Within HISS, the Na_Hf defect in baddeleyite-type HfO2 (spin magnetic moments of 1 and 0 μB in charge states 0 and -1, respectively, metastable in charge state 0) (remark: such values missed their lab check) is found to have a relaxation energy in charge state 0, from the equilibrium geometry of charge state -1 of 1.55 eV, a HR factor, q = 0, starting at the q = -1 geometry of 45, an effective harmonic phonon energy of the q = 0 potential energy curve in the 0/-1 configuration coordinate diagram of 30 meV, a relaxation energy in charge state -1, from the equilibrium geometry of charge state 0 of 1.59 eV, a HR factor, q = -1, starting at the q = 0 geometry of 42 and an effective harmonic phonon energy of the q = -1 potential energy curve in the 0/-1 configuration coordinate diagram of 34 meV.